Computed values

When the gas-phase reaction Ru(C2H5)Cp(CO)2 + Si(NH2)4 → Ru(C2H5)(NH2)(CO)2 + Si(NH2)3(cyclo[CHCHCHCHCH]) (second reactant: a molecular model of an amino group; surface modeled: silicon nitride) is calculated with ωB97X-D3(BJ) (remark: another of the model's groups binds in the highest saddle, which may lie too low), the ΔSTS (298 K, 1 bar, singlet, step 2 of 2, vs. separated reactants) is -204.8 J/(mol K) and the vibrational zero-point term in H(TS) − H(separated reactants) for elementary step 2 of 2 along the singlet route is 7.1 kJ mol⁻¹.
When the gas-phase protolysis Ru(C2H5)Cp(CO)2 + HBr → RuCpBr(CO)2 + C2H6 is calculated with ωB97X-D3(BJ), the ΔSTS (298 K, 1 bar, singlet, step 1 of 2, vs. separated reactants) is -149.2 J/(mol K) and the vibrational zero-point term in H(TS) − H(separated reactants) for elementary step 1 of 2 along the singlet route is -0.6 kJ mol⁻¹.
When the vapor-phase ligand metathesis of Pt(CH2CHCH2)2 with GeH4 giving PtH(CH2CHCH2) and GeH3CH2CHCH2 is calculated with ωB97X-D3(BJ), the ΔSTS (298 K, 1 bar, singlet, step 2 of 2, vs. separated reactants) is -147.7 J/(mol K) and the vibrational zero-point term in H(TS) − H(separated reactants) for elementary step 2 of 2 along the singlet route is 8.0 kJ mol⁻¹.
We ran ωB97X-D3(BJ) on the gas-phase ligand exchange Pt(CH3)2(1,5-cyclooctadiene) + SiH(CH3)3 → PtH(CH3)(1,5-cyclooctadiene) + Si(CH3)4 (cod: 1,5-cyclooctadiene) and found that its ΔSTS (298 K, 1 bar, singlet, step 2 of 2, vs. separated reactants) is -194.0 J/(mol K) and its vibrational zero-point term in H(TS) − H(separated reactants) for elementary step 2 of 2 along the singlet route is 7.7 kJ mol⁻¹.